DFT results

Calculations on electrons in Sr2Pd3P3 [Immm] with r2SCAN with spin–orbit coupling (remark: The undoped crystal's own electrons and holes change the coefficient by 10 μV/K or more up to 10²¹ per cm³ at 300 K, up to 10²¹ at 600 K and up to 10²¹ at 900 K, and the second set's often at heavier doping and lower temperature too. Those values, of which some even have their sign reversed, hang on the overlap, and on giving electrons and holes the same relaxation time. r2SCAN can close a real gap. HSE06 gives these bands no gap) yield a thermopower at 900 K for a doping level of 1e+18 cm⁻³ of -2 μV K⁻¹, a thermopower at 900 K for a doping level of 1e+19 cm⁻³ of -2 μV K⁻¹, a thermopower at 900 K for a doping level of 1e+20 cm⁻³ of -2 μV K⁻¹ and a thermopower at 900 K for a doping level of 1e+21 cm⁻³ of -3 μV K⁻¹. With HSE06 with spin–orbit coupling, we obtain for holes in CuBS2 [P21] a thermopower at 900 K for a doping level of 1e+18 cm⁻³ of 822 μV K⁻¹, a thermopower at 900 K for a doping level of 1e+19 cm⁻³ of 624 μV K⁻¹, a thermopower at 900 K for a doping level of 1e+20 cm⁻³ of 426 μV K⁻¹ and a thermopower at 900 K for a doping level of 1e+21 cm⁻³ of 231 μV K⁻¹. With r2SCAN with spin–orbit coupling, we obtain for electron carriers in tetragonal TlInSe2 [I4/mcm] (remark: The undoped crystal's own electrons and holes change the coefficient by 10 μV/K or more up to 10¹⁸ per cm³ at 900 K, and the second set's often at heavier doping and lower temperature too. Those values hang on the gap, and on giving electrons and holes the same relaxation time. r2SCAN usually makes a gap too narrow. HSE06 gives these bands a gap of 0.89 eV) a thermopower at 900 K for a doping level of 1e+18 cm⁻³ of -383 μV K⁻¹, a thermopower at 900 K for a doping level of 1e+19 cm⁻³ of -366 μV K⁻¹ and a thermopower at 900 K for a doping level of 1e+20 cm⁻³ of -188 μV K⁻¹. With r2SCAN with spin–orbit coupling, we obtain for free holes in gamma-Ca3(PO4)2 a thermopower at 900 K for a doping level of 1e+18 cm⁻³ of 862 μV K⁻¹, a thermopower at 900 K for a doping level of 1e+19 cm⁻³ of 663 μV K⁻¹, a thermopower at 900 K for a doping level of 1e+20 cm⁻³ of 465 μV K⁻¹ and a thermopower at 900 K for a doping level of 1e+21 cm⁻³ of 268 μV K⁻¹.